Computed values

1. rhombohedral Nb₂CSb [R-3m], Sn-for-Sb substitution, substituted fraction x = 1/13: r2SCAN meta-GGA lattice parameter along the a axis 3.310 Å, c 20.38 Å, ⟨dNN⟩ (dopant site, 12-fold coordination) 3.140 Å, volume change per atom -0.200 %